DFT results

r2SCAN+U gives Li₄Ni₃SbP₄O₁₆ (Pm) a saturation magnetisation μ_0M_s of 0.039 T.
r2SCAN shifted to the HSE06 gap + SOC gives bismuth magnesium titanate (Bi₂MgTiO₆) (R3) a no(589 nm) of 2.56 and a refractive index along the c axis at 589 nm of 2.42.
r2SCAN+U gives Zn₂Cr₅P₆O₂₄ (P1̄) a dNN(P–O) of 1.49 angstrom, a dNN(Cr–O) of 1.89 angstrom and a dNN(Zn–O) of 1.92 angstrom.
r2SCAN+U predicts that UK₃Ge₂O₈ (P3̄m1) has a CBM effective mass of 3.30 m_0.
r2SCAN gives LaBaF₅ (C2/c) an enthalpy of formation of -4.35 eV/atom.
r2SCAN gives ZnRuMnNb (F4̄3m) a reflectivity at 450 nm of 56 %, a reflectivity at 550 nm of 57 %, a reflectivity at 633 nm of 59 % and a reflectivity at 650 nm of 59 %.
r2SCAN gives ZnNi₂ (C2/m) a saturation magnetisation μ_0M_s of 0.21 T and a spin polarisation at the Fermi level of -43 %.
r2SCAN gives YbHg (Pm-3m) a mean Bader effective charge QB of Yb of 1.33 e and a mean Bader effective charge QB of Hg of -1.33 e.
r2SCAN+rVV10 predicts that Cd2NpI8 (C2/m) has a magnetization M of 0.00 μ_B/atom.
r2SCAN+rVV10 gives HgCs₂GeTe₄ (I4̄2m) a volume of 37.8 Å^3/atom.
r2SCAN+rVV10 shifted to the HSE06 gap gives NbSbF₁₀ (P1̄) a n(589 nm) at 30° from the b axis of 1.50, a refractive index at 589 nm for light polarized at 15° to a of 1.52 and a n (λ = 589 nm, E at 29° to c) of 1.55.
r2SCAN predicts that CsCl-type IrTi has a D(EF) of 0.96 per eV per atom.